Simulation summary

We ran RPBE on CSi2 (space group P3m1) and found that its density of states within about 0.2 eV of the Fermi level is 0.179 states/eV per atom. When PbSiGe2 (space group P-4m2) is calculated with GGA-PBE, the density of states within about 0.2 eV of the Fermi level is 0.085 states/eV per atom.